Relaxed structures from a DFT study of interstitial N near the interface of amorphous Al2O3 on amorphous InGaZnO4

They can include metastable forms and reference structures, such as a clean host or a free molecule. Learned potentials proposed many of the starting structures, and made any amorphous part.

A periodic cell (Al52Ga20In20NO158Zn20, charge -1), relaxed in r2SCAN:
271
Lattice="11 0 0 0 11 0 0 0 25.6374" pbc="T T T"
O 7.578 9.482 0.204
O 0.277 9.912 0.225
Ga 8.298 3.756 0.304
In 2.564 3.942 0.485
Zn 6.933 0.247 0.663
Zn 3.547 0.532 0.662
O 5.711 7.192 0.661
In 9.413 9.088 1.044
Ga 5.688 5.3 1.072
O 8.968 5.329 1.088
In 3.574 7.511 1.067
O 1.385 7.716 1.114
O 5.831 3.214 1.168
In 10.949 6.138 1.159
O 3.832 5.386 1.291
O 3.064 2.191 1.619
O 9.074 2.657 1.593
Zn 10.977 2.878 1.626
O 3.347 9.794 1.562
O 0.392 0.957 1.728
Zn 1.47 9.64 1.827
O 0.927 4.452 2.157
O 5.81 0.268 2.319
O 9.648 7.535 2.512
O 8.802 10.581 2.468
Ga 5.806 2.095 2.564
O 6.386 5.536 2.854
Zn 8.439 5.814 2.951
Ga 10.375 0.286 3.097
O 4.298 7.683 3.074
Ga 2.835 2.001 3.417
Zn 8.855 2.852 3.501
O 0.408 9.711 3.48
In 4.279 9.861 3.462
O 1.06 6.697 3.664
O 7.17 2.05 3.803
O 4.588 2.649 3.872
Ga 1.328 4.852 3.95
Ga 10.744 7.96 3.948
Zn 4.984 4.67 3.963
O 2.884 0.322 4.098
In 7.397 10.903 4.146
O 9.347 4.533 4.232
O 1.622 2.979 4.344
Zn 2.88 7.092 4.266
In 6.029 7.31 4.294
O 6.034 9.377 4.431
O 10.102 1.447 4.493
O 3.194 5.157 4.53
O 7.934 6.886 4.963
Zn 1.606 10.162 5.034
O 2.963 8.811 5.108
Ga 5.676 2.392 5.507
O 6.151 4.193 5.507
O 8.787 10.061 5.5
Zn 0.097 2.935 5.645
O 10.669 8.098 5.74
O 6.567 0.872 5.934
O 0.832 4.887 5.86
In 8.26 4.979 5.932
O 5.023 6.789 6.095
In 2.767 4.004 6.345
In 9.784 0.523 6.546
O 4.099 2.281 6.563
In 8.7 8.227 6.612
Zn 0.287 6.512 6.725
O 0.839 10.715 6.728
In 3.864 8.274 6.93
O 9.69 2.616 7.013
Zn 2.695 0.893 7.125
O 1.455 2.513 7.167
O 9.4 6.257 7.331
O 4.093 10.374 7.317
Zn 5.602 5.359 7.366
O 1.741 7.64 7.598
O 6.989 8.772 7.711
In 6.311 10.798 7.657
O 7.403 4.427 7.751
Ga 0.806 9.249 7.899
O 3.943 4.468 7.994
O 8.392 0.402 8.171
In 8.046 2.556 8.474
Ga 4.357 2.693 8.55
O 10.095 8.959 8.532
O 6.042 1.904 8.627
In 0.218 3.058 8.792
Zn 8.48 5.542 8.982
O 4.175 8.287 9.018
O 3.281 1.155 9.111
O 5.893 6.04 9.241
Ga 3.854 10.172 9.26
O 10.915 1.09 9.422
O 1.927 9.726 9.358
O 9.401 3.848 9.596
Zn 2.251 7.539 9.578
In 6.311 8.095 9.581
O 5.687 10.414 9.727
O 1.609 3.931 10.039
In 9.313 10.986 10.042
Zn 1.594 0.492 10.076
Ga 9.972 7.901 10.141
O 8.315 7.067 10.15
O 4.478 3.38 10.38
Ga 4.695 5.249 10.378
O 0.478 6.916 10.392
Zn 6.07 1.252 10.522
O 8.051 1.597 10.595
O 3.202 6.383 10.779
Ga 2.807 3.009 11.177
O 9.762 9.396 11.229
O 2.062 1.415 11.648
In 9.033 3.102 11.637
In 1.209 5.36 11.666
O 6.038 8.36 11.681
O 3.537 9.37 11.791
Ga 4.335 7.499 11.937
O 5.407 5.856 12.039
Zn 7.477 6.516 12.041
O 5.371 1.036 12.262
O 10.848 3.633 12.31
O 7.993 4.674 12.42
Zn 5.314 10.107 12.396
O 2.808 4.184 12.558
O 10.212 0.461 12.883
Ga 0.937 1.165 13.06
Ga 10.01 9.382 13.132
N 8.559 7.75 13.252
Ga 2.439 9.116 13.316
Zn 4.359 4.839 13.441
O 3.376 7.408 13.48
O 0.629 8.413 13.473
Ga 6.024 1.945 13.674
O 7.905 2.192 13.727
O 0.698 5.594 13.712
O 1.793 10.793 13.895
O 5.861 3.728 13.996
Al 0.017 4.01 14.086
Al 7.699 4.106 14.074
O 9.391 6.853 14.078
O 6.389 10.087 14.164
O 0.806 2.421 14.355
Ga 7.2 8.45 14.387
Al 0.472 7.058 14.674
In 9.34 1.011 14.863
O 9.396 3.925 14.882
O 9.505 9.886 14.877
O 7.364 5.529 15.146
O 3.256 9.261 15.153
O 4.108 5.685 15.318
Al 3.664 7.513 15.303
O 5.31 1.416 15.359
O 5.721 7.583 15.37
Al 2.071 10.464 15.63
O 1.974 6.827 15.654
Al 6.174 10.917 15.722
O 3.033 3.418 15.782
Al 8.851 6.431 15.808
Al 5.765 5.731 15.918
Al 2.404 5.098 16.009
Al 1.389 2.53 16.075
O 0.643 4.258 16.067
O 10.448 7.268 16.176
O 8.101 8.162 16.198
O 7.789 0.383 16.264
O 2.272 1.032 16.319
Al 4.578 2.776 16.359
Al 9.947 8.971 16.37
O 0.616 9.737 16.379
O 10.503 1.898 16.536
Al 9.78 3.615 16.686
O 5.697 4.103 16.796
O 5.586 9.737 16.875
Al 6.492 8.136 17.021
O 8.926 5.208 17.197
O 8.052 2.884 17.269
O 3.941 7.674 17.329
O 6.539 6.346 17.519
Al 7.255 4.432 17.601
Al 7.874 1.231 17.798
O 2.488 5.24 17.803
O 2.808 10.244 17.766
O 4.308 1.973 17.912
Al 4.211 9.31 17.862
Al 2.67 1.115 18.14
O 1.541 2.599 18.062
Al 1.098 9.648 18.062
Al 2.703 6.888 18.326
O 10.106 9.142 18.378
O 10.327 3.551 18.502
Al 10.874 1.815 18.613
Al 1.158 4.323 18.622
O 1.37 8.012 18.59
O 6.481 0.571 18.671
O 0.846 0.219 18.836
O 9.3 0.862 18.772
O 6.804 8.505 18.759
O 0.148 5.77 18.932
Al 9.461 5.077 19.189
Al 7.219 6.775 19.206
Al 10.693 7.461 19.213
O 7.48 4.769 19.356
O 8.96 6.868 19.352
Al 5.121 1.556 19.464
O 4.575 9.358 19.65
Al 9.471 10.325 19.608
Al 6.39 9.994 19.793
O 3.346 0.95 19.896
O 3.458 6.746 19.933
O 1.9 4.238 20.325
O 0.432 1.931 20.441
O 5.959 6.411 20.416
O 5.991 2.826 20.462
O 8.003 10.199 20.512
Al 0.965 0.217 20.701
Al 4.842 7.782 20.75
Al 6.167 4.638 20.795
O 2.09 9.794 20.843
O 5.565 0.378 20.887
O 9.765 4.728 20.927
Al 3.771 10.522 20.932
Al 2.947 5.483 21.045
O 0.097 7.535 20.962
O 10.455 10.338 21.036
Al 1.292 3.015 21.46
O 6.196 8.806 21.484
O 4.372 4.586 21.644
Al 1.663 8.192 21.744
Al 6.598 1.676 21.815
Al 0.032 5.828 21.758
O 3.602 8.225 22.011
O 1.796 6.291 22.117
Al 7.595 9.634 22.134
O 8.269 2.345 22.242
O 7.197 4.852 22.314
Al 8.888 4.201 22.379
O 0.98 0.472 22.52
O 2.679 2.461 22.497
O 0.416 3.974 22.621
Al 10.604 10.237 22.843
O 3.861 10.94 22.754
Al 4.134 3.373 22.91
O 6.992 0.116 23.013
O 9.062 9.088 22.982
O 5.607 2.409 23.124
O 9.787 5.962 23.065
Al 2.454 0.855 23.294
O 0.767 8.863 23.259
O 5.029 6.441 23.63
Al 4.143 7.907 23.633
Al 6.583 5.759 23.713
Al 5.346 10.831 23.73
Al 9.277 7.472 23.754
Al 8.697 1.723 23.864
O 9.991 0.53 24.175
O 9.309 3.551 24.201
O 7.582 7.169 24.191
Al 0.099 3.936 24.316
O 5.353 9.128 24.253
O 4.052 3.477 24.678
O 2.823 8.044 24.756
O 2.139 0.531 24.954
Al 5.705 2.646 25.017
Al 1.041 8.395 24.997
O 6.692 4.609 25.102
O 5.19 0.812 25.215
O 7.497 1.956 25.172
O 0.992 5.151 25.201
O 10.265 7.667 25.217
Al 6.555 8.223 25.197
O 0.578 2.574 25.33
Al 0.433 0.741 25.491

A periodic cell (Al52Ga20In20NO158Zn20, charge -1), relaxed in r2SCAN:
271
Lattice="11 0 0 0 11 0 0 0 25.6374" pbc="T T T"
Ga 8.288 3.748 0.315
O 7.588 9.483 0.257
O 0.292 9.921 0.258
In 2.577 3.952 0.491
Zn 6.884 0.243 0.633
Zn 3.606 0.529 0.699
O 5.722 7.179 0.659
Ga 5.7 5.295 1.095
O 8.971 5.333 1.069
In 3.593 7.516 1.092
O 1.402 7.711 1.135
In 9.427 9.099 1.107
O 5.881 3.24 1.179
In 10.955 6.141 1.167
O 3.844 5.391 1.317
O 3.1 2.216 1.615
O 9.071 2.664 1.604
O 3.372 9.765 1.564
O 0.425 0.971 1.75
Zn 10.975 2.885 1.653
Zn 1.503 9.642 1.84
O 5.668 0.32 2.187
O 0.917 4.466 2.187
Ga 5.822 2.097 2.565
O 9.693 7.515 2.555
O 8.862 10.533 2.598
O 6.418 5.561 2.878
Zn 8.467 5.787 2.934
Ga 10.438 0.305 3.14
O 4.374 7.71 3.097
Ga 2.896 2.025 3.411
In 4.398 9.901 3.422
Zn 8.854 2.839 3.521
O 0.467 9.713 3.504
O 1.14 6.711 3.711
O 7.172 1.983 3.813
O 4.636 2.687 3.885
Zn 5.032 4.701 4.023
Ga 1.362 4.854 3.967
Ga 10.812 7.956 3.974
O 2.983 0.34 4.076
O 9.306 4.542 4.239
O 1.68 2.977 4.349
Zn 2.957 7.12 4.304
In 6.119 7.361 4.289
O 6.187 9.437 4.361
In 7.608 10.942 4.367
O 10.085 1.494 4.468
O 3.228 5.177 4.569
O 7.99 6.939 5.042
Zn 1.711 10.183 4.985
O 3.082 8.847 5.136
Ga 5.731 2.38 5.513
O 6.217 4.179 5.536
Zn 0.093 2.803 5.622
O 0.806 4.822 5.849
O 10.745 8.094 5.772
O 8.924 10.154 5.786
O 6.651 0.908 6.043
In 8.278 5.005 5.963
O 5.134 6.804 6.102
In 2.76 3.974 6.33
O 4.123 2.266 6.544
Zn 0.322 6.456 6.701
In 8.751 8.237 6.678
O 0.988 10.695 6.712
In 4 8.292 6.941
In 9.932 0.434 7.067
Zn 2.748 0.868 7.086
O 1.461 2.458 7.128
O 9.7 2.559 7.097
Zn 5.647 5.38 7.402
O 9.453 6.262 7.371
O 4.221 10.388 7.352
O 1.864 7.551 7.529
Ga 0.901 9.135 7.729
O 7.434 4.483 7.814
O 6.992 8.8 7.769
In 6.394 10.849 7.793
O 3.983 4.481 7.944
O 10.18 8.954 8.39
O 8.368 0.388 8.495
Ga 4.363 2.709 8.495
O 6.035 1.909 8.626
In 8.052 2.611 8.56
In 0.244 3.06 8.761
Zn 8.579 5.554 9.032
O 3.286 1.163 9.104
O 4.213 8.309 9.063
Ga 3.865 10.204 9.243
O 10.862 1.003 9.25
O 5.891 6.087 9.316
O 1.952 9.69 9.253
Zn 2.257 7.577 9.523
O 9.505 3.896 9.626
In 6.302 8.138 9.628
O 1.792 3.841 9.86
O 5.642 10.425 9.935
Zn 1.548 0.446 9.95
Ga 10 7.999 9.997
O 8.32 7.166 10.139
O 4.548 3.374 10.344
O 0.455 6.939 10.271
Ga 4.697 5.242 10.411
In 9.304 0.293 10.482
Zn 6.001 1.544 10.598
O 7.937 1.87 10.65
O 3.15 6.368 10.726
Ga 2.865 2.878 11.115
O 9.748 9.406 11.225
In 1.282 5.304 11.427
O 2.016 1.314 11.563
In 9.149 3.203 11.785
O 3.369 9.333 11.752
Zn 7.433 6.465 11.878
O 5.896 8.433 11.943
O 7.652 4.622 12.047
Ga 4.157 7.507 11.953
O 0.126 3.62 12.065
O 5.291 5.95 12.073
Zn 5.075 10.307 12.133
O 4.96 1.22 12.17
O 2.828 4.106 12.45
O 10.009 1.033 12.471
Ga 0.829 1.235 12.944
Ga 9.783 8.911 13.013
O 8.261 7.781 13.178
O 0.537 8.294 13.295
Ga 2.284 9.166 13.268
O 7.529 2.155 13.442
Zn 4.182 4.919 13.458
O 0.778 5.601 13.484
O 3.194 7.389 13.497
Ga 5.706 2.006 13.62
Al 7.456 4.147 13.776
Ga 6.636 8.45 13.779
Al 0.153 4.012 13.902
O 1.459 10.757 13.858
O 5.665 3.802 13.975
O 6.248 10.224 14.013
N 9.317 4.077 14.082
O 0.767 2.393 14.322
In 8.999 1.068 14.54
Al 0.69 6.973 14.487
O 9.459 9.975 14.48
O 7.283 5.606 14.904
O 3.06 9.27 15.078
O 9.055 3.102 15.184
O 5.668 7.645 15.215
O 5.207 1.43 15.339
O 4.048 5.718 15.344
Al 3.581 7.538 15.324
O 10.186 7.224 15.363
Al 1.873 10.461 15.614
Al 6.104 10.933 15.635
O 1.904 6.798 15.715
O 2.989 3.405 15.792
Al 5.745 5.711 15.84
Al 8.668 6.37 15.77
O 0.582 4.258 15.943
Al 9.806 8.938 15.904
Al 1.296 2.501 16.084
Al 2.348 5.055 16.06
O 7.748 0.353 16.179
O 2.204 1.006 16.3
O 8.193 8.159 16.253
Al 4.53 2.771 16.375
O 0.406 9.645 16.352
O 10.624 1.852 16.741
O 5.717 4.088 16.733
Al 9.746 3.453 16.81
O 5.518 9.735 16.776
Al 6.535 8.205 16.904
O 8.864 5.101 17.031
O 3.897 7.674 17.275
O 6.556 6.387 17.368
O 8.026 2.777 17.494
Al 7.246 4.323 17.604
O 2.704 10.168 17.692
Al 7.88 1.093 17.801
O 2.451 5.225 17.831
Al 4.167 9.314 17.832
O 4.295 1.933 17.902
Al 2.618 1.069 18.139
O 1.582 2.624 18.116
Al 0.944 9.588 18.075
Al 2.699 6.879 18.332
O 6.454 0.474 18.647
Al 10.882 1.776 18.616
O 10.31 3.551 18.58
O 1.356 7.958 18.572
O 10.193 9.095 18.633
Al 1.145 4.305 18.7
O 6.771 8.507 18.686
O 9.3 0.778 18.796
O 0.872 0.205 18.854
O 0.108 5.759 18.933
Al 7.193 6.779 19.116
O 7.465 4.785 19.315
Al 9.448 5.058 19.278
O 8.933 6.83 19.333
Al 10.684 7.45 19.303
Al 5.117 1.509 19.45
O 4.549 9.335 19.625
Al 9.472 10.292 19.699
Al 6.378 9.953 19.788
O 3.35 0.892 19.875
O 3.442 6.737 19.94
O 5.939 6.402 20.34
O 5.992 2.81 20.433
O 1.876 4.259 20.384
O 0.445 1.922 20.466
O 7.979 10.152 20.533
Al 0.959 0.208 20.736
Al 4.829 7.765 20.738
Al 6.153 4.637 20.776
O 5.567 0.36 20.886
O 2.062 9.77 20.873
Al 3.753 10.483 20.936
O 9.76 4.724 20.996
O 0.099 7.48 21.037
Al 2.948 5.493 21.081
O 10.431 10.387 21.13
Al 1.302 2.994 21.497
O 6.181 8.777 21.473
O 4.381 4.585 21.633
Al 6.594 1.667 21.804
Al 1.658 8.184 21.793
Al 0.061 5.787 21.854
O 3.608 8.233 22.014
O 1.829 6.293 22.187
Al 7.581 9.602 22.153
O 8.262 2.339 22.253
O 7.186 4.867 22.298
Al 8.855 4.181 22.416
O 2.707 2.453 22.508
O 1.002 0.481 22.562
O 0.457 3.982 22.66
O 3.862 10.921 22.752
Al 4.149 3.382 22.913
Al 10.607 10.252 22.905
O 6.992 0.103 23.012
O 9.053 9.078 23.018
O 5.624 2.428 23.109
O 9.806 5.943 23.145
Al 2.48 0.854 23.326
O 0.765 8.866 23.3
O 5.025 6.438 23.608
Al 4.151 7.909 23.64
Al 6.58 5.765 23.712
Al 5.348 10.823 23.717
Al 9.285 7.47 23.795
Al 8.698 1.709 23.874
O 9.997 0.531 24.21
O 9.31 3.533 24.206
O 7.581 7.169 24.202
Al 0.093 3.942 24.345
O 5.374 9.125 24.26
O 4.071 3.501 24.68
O 2.837 8.048 24.771
O 2.171 0.542 24.991
Al 5.721 2.667 25.007
Al 1.054 8.4 25.032
O 6.697 4.602 25.084
O 5.184 0.836 25.167
O 7.496 1.949 25.176
O 1.001 5.154 25.221
Al 6.574 8.227 25.219
O 10.265 7.683 25.262
O 0.584 2.582 25.354
Al 0.464 0.751 25.522

A periodic cell (Al52Ga20In20NO158Zn20, net moment 1 μB), relaxed in r2SCAN:
271
Lattice="11 0 0 0 11 0 0 0 25.6374" pbc="T T T"
O 7.569 9.482 0.217
O 0.275 9.918 0.239
Ga 8.301 3.76 0.306
In 2.569 3.947 0.493
Zn 6.938 0.254 0.667
Zn 3.541 0.542 0.669
O 5.709 7.196 0.676
In 9.407 9.088 1.043
Ga 5.689 5.304 1.072
O 8.965 5.335 1.099
In 3.572 7.512 1.077
O 1.384 7.721 1.136
O 5.836 3.227 1.171
In 10.947 6.142 1.164
O 3.834 5.387 1.313
O 3.08 2.198 1.647
O 9.084 2.667 1.6
Zn 10.989 2.895 1.634
O 3.34 9.82 1.599
O 0.406 0.971 1.736
Zn 1.462 9.644 1.839
O 0.931 4.473 2.183
O 5.83 0.286 2.35
O 9.647 7.549 2.533
O 8.798 10.601 2.453
Ga 5.796 2.119 2.57
O 6.384 5.546 2.865
Zn 8.444 5.821 2.956
Ga 10.37 0.299 3.083
O 4.275 7.694 3.091
Ga 2.839 2.015 3.443
Zn 8.859 2.875 3.5
O 0.407 9.731 3.503
In 4.258 9.873 3.496
O 1.043 6.707 3.73
O 7.159 2.099 3.823
O 4.593 2.675 3.896
Zn 4.981 4.686 3.97
Ga 1.329 4.861 3.982
Ga 10.733 7.986 3.972
In 7.368 10.913 4.105
O 2.902 0.357 4.185
O 9.369 4.548 4.246
Zn 2.865 7.11 4.284
In 6.019 7.313 4.278
O 1.622 2.996 4.362
O 6.019 9.378 4.449
O 10.104 1.464 4.483
O 3.202 5.176 4.578
O 7.921 6.88 4.969
O 2.949 8.824 5.143
Zn 1.592 10.179 5.063
O 8.754 10.045 5.448
Ga 5.732 2.421 5.495
O 6.173 4.234 5.535
Zn 0.15 2.932 5.68
O 10.65 8.136 5.776
O 6.588 0.881 5.928
O 0.863 4.897 5.92
In 8.288 4.977 5.945
O 5.047 6.814 6.113
In 2.808 4.062 6.411
In 9.755 0.527 6.457
O 4.166 2.351 6.603
In 8.648 8.218 6.559
Zn 0.293 6.539 6.729
O 0.797 10.734 6.751
In 3.871 8.278 6.947
O 9.76 2.605 7.045
Zn 2.767 0.918 7.101
O 1.531 2.514 7.193
Zn 5.684 5.386 7.345
O 9.407 6.291 7.338
O 4.141 10.385 7.309
O 1.72 7.679 7.627
In 6.36 10.809 7.653
O 7.467 4.414 7.788
O 7.033 8.797 7.759
Ga 0.78 9.286 7.929
O 8.451 0.399 8.128
O 4.022 4.522 8.079
In 8.114 2.542 8.517
O 6.104 1.868 8.641
Ga 4.433 2.683 8.556
O 10.123 9.039 8.741
In 0.26 3.019 8.807
Zn 8.603 5.528 8.993
O 4.203 8.301 9.046
O 3.345 1.145 9.116
O 5.952 6.108 9.226
Ga 3.884 10.188 9.229
O 1.954 9.752 9.351
O 10.966 1.133 9.647
Zn 2.205 7.604 9.596
In 6.343 8.14 9.64
O 9.46 3.807 9.663
O 5.722 10.373 9.774
O 1.677 3.889 10.04
In 9.395 10.861 9.96
Zn 1.684 0.503 10.133
Ga 4.621 5.268 10.175
O 8.335 7.075 10.178
Ga 9.993 7.919 10.339
O 4.551 3.396 10.362
O 0.469 6.881 10.422
Zn 6.148 1.232 10.537
O 8.104 1.453 10.573
O 3.168 6.384 10.719
Ga 2.923 3.012 11.185
O 9.854 9.433 11.434
In 1.205 5.294 11.626
O 2.253 1.398 11.709
In 9.166 2.805 11.715
O 3.417 9.362 11.734
Zn 7.374 6.079 11.771
O 5.38 5.837 11.892
Ga 4.279 7.464 11.88
O 5.92 8.459 11.898
O 5.255 1.159 12.202
O 0.002 3.424 12.345
Zn 5.077 10.266 12.316
O 8.082 4.421 12.377
O 2.817 4.207 12.557
O 10.175 0.807 12.812
Ga 0.921 1.49 12.94
N 8.025 7.313 13.168
Ga 10.56 9.874 13.165
Ga 2.423 9.071 13.275
Zn 4.376 4.872 13.409
O 0.682 8.327 13.395
O 3.42 7.383 13.471
O 0.526 5.602 13.609
Ga 5.939 1.947 13.676
O 7.812 2.111 13.774
Ga 6.644 8.403 13.846
O 1.369 10.729 13.764
O 5.846 3.742 13.942
O 8.993 6.856 13.92
Al 0.058 3.993 14.14
Al 7.697 4.012 14.065
O 6.207 10.161 14.084
O 0.955 2.478 14.415
Al 0.602 7.021 14.616
O 9.532 9.94 14.689
O 9.41 3.805 14.846
In 9.279 1.067 14.913
O 3.128 9.298 15.049
O 7.351 5.421 15.168
O 4.113 5.664 15.313
Al 3.671 7.521 15.312
O 5.67 7.592 15.306
O 5.297 1.427 15.376
Al 1.903 10.474 15.534
O 2.006 6.781 15.621
Al 6.154 10.908 15.693
O 3.053 3.399 15.848
Al 8.757 6.473 15.785
Al 5.756 5.7 15.923
O 10.4 7.256 15.876
O 0.652 4.284 16.049
Al 2.45 5.07 16.049
Al 1.416 2.528 16.129
Al 9.862 8.947 16.181
O 7.78 0.318 16.27
O 2.237 0.98 16.289
O 8.173 8.178 16.253
O 0.521 9.709 16.349
Al 4.581 2.751 16.417
O 10.515 1.898 16.526
Al 9.788 3.616 16.683
O 5.685 4.088 16.832
O 5.542 9.725 16.823
Al 6.55 8.19 16.946
O 8.057 2.853 17.228
O 8.937 5.211 17.151
O 3.889 7.68 17.282
O 6.541 6.383 17.457
Al 7.278 4.411 17.566
Al 7.86 1.204 17.8
O 2.482 5.239 17.826
O 2.767 10.194 17.771
O 4.276 1.914 17.929
Al 4.199 9.3 17.864
Al 1.028 9.618 18.047
Al 2.635 1.043 18.149
O 1.536 2.588 18.057
Al 2.697 6.891 18.342
O 10.137 9.124 18.438
O 10.318 3.547 18.495
Al 10.863 1.809 18.627
Al 1.147 4.322 18.646
O 1.348 7.982 18.564
O 6.463 0.557 18.666
O 6.789 8.524 18.719
O 0.846 0.219 18.819
O 9.293 0.849 18.765
O 0.127 5.767 18.928
Al 9.446 5.078 19.201
Al 7.203 6.795 19.16
Al 10.677 7.464 19.243
O 7.48 4.758 19.316
O 8.941 6.861 19.352
Al 5.097 1.531 19.483
O 4.569 9.343 19.648
Al 9.468 10.313 19.619
Al 6.385 9.983 19.791
O 3.314 0.916 19.918
O 3.453 6.748 19.939
O 1.891 4.239 20.336
O 0.434 1.929 20.437
O 5.955 6.403 20.375
O 5.983 2.815 20.46
O 7.995 10.199 20.514
Al 0.975 0.212 20.699
Al 6.166 4.634 20.775
Al 4.845 7.772 20.752
O 2.072 9.769 20.849
O 5.556 0.364 20.892
O 9.76 4.72 20.934
Al 3.757 10.488 20.949
O 0.091 7.518 20.983
O 10.451 10.356 21.047
Al 2.947 5.481 21.054
Al 1.292 3.005 21.47
O 6.203 8.789 21.477
O 4.375 4.589 21.643
Al 6.593 1.669 21.82
Al 0.035 5.812 21.777
Al 1.655 8.184 21.758
O 3.608 8.233 22.014
O 1.803 6.289 22.133
Al 7.593 9.629 22.137
O 8.263 2.346 22.25
O 7.19 4.857 22.302
Al 8.877 4.199 22.384
O 0.988 0.479 22.519
O 2.684 2.465 22.505
O 0.421 3.977 22.628
Al 10.606 10.245 22.847
O 3.859 10.933 22.767
Al 4.138 3.379 22.915
O 6.986 0.112 23.016
O 9.062 9.089 22.988
O 5.605 2.405 23.131
O 9.786 5.954 23.08
Al 2.458 0.859 23.299
O 0.766 8.867 23.271
O 5.027 6.445 23.638
Al 4.141 7.912 23.641
Al 6.582 5.762 23.707
Al 5.345 10.832 23.742
Al 9.278 7.472 23.757
Al 8.699 1.725 23.869
O 9.997 0.537 24.183
O 9.311 3.55 24.208
O 7.582 7.17 24.196
Al 0.1 3.944 24.323
O 5.351 9.129 24.26
O 4.055 3.482 24.686
O 2.823 8.051 24.772
O 2.139 0.538 24.961
Al 5.708 2.649 25.02
Al 1.04 8.401 25.008
O 6.695 4.613 25.101
O 5.192 0.814 25.232
O 7.499 1.958 25.181
O 0.993 5.155 25.215
O 10.266 7.668 25.226
Al 6.552 8.221 25.201
O 0.585 2.585 25.342
Al 0.434 0.75 25.496
